The reaction Al(CO)* + CO(g) → Al(CO)2* at a top Al atom (originally bonded to 5 F) on AlF3 in the amorphous phase (simulation cell with a 1.39 nm² cross-section parallel to the surface) was studied in RPBE//r²SCAN+rVV10 (remark: not checked against measurements; a state may be metastable; one site of one small amorphous model), where its reaction energy of the ligand's uptake equals 0.62 eV.